Computed values

With a mean-field microkinetic model on rev-vdW-DF2 (worse than guessing on published processes), we obtain for thermal ALD, film: Al$_3$Ta, starting surface: Al$_3$Ta(110), Al-terminated, pulse sequence: TaBr$_5$, Al(CH$_3$)$_3$ (doses: 10 Pa for 2 s then 100 Pa for 10 s, with 5 s purges) (remark: this model missed its lab check; saturation is unsure, as dense layers rebuild the surface; no growth of Al3Ta, with solid TaC favoured; that may be false, as this functional puts deposition too far uphill; a gap in growth may be false, as a full layer can jam in the model) a net per-cycle Al growth at 200 °C of 0.00 atoms/nm² and a net per-cycle Ta growth at 200 °C of 0.00 atoms/nm².